When an Inᵢ center in Sr₃In₂P₄ (space group Pnnm, #58) (Δμ at the growth limit of lowest defect ΔH_f) is calculated with r2SCAN+rVV10 with HSE06 band edges, the energy of formation for net charge +3 with the electron chemical potential at the VBM is 0.32 eV, the energy of formation for net charge +1 with the electron chemical potential at the VBM is 1.49 eV, the energy of formation for net charge 0 with the electron chemical potential at the VBM is 2.81 eV and the energy of formation for net charge -1 with the electron chemical potential at the VBM is 4.89 eV.
When NbSe2 (space group P63/mmc) is calculated with r2SCAN+rVV10, the formation energy from the elements is -0.99 eV atom⁻¹.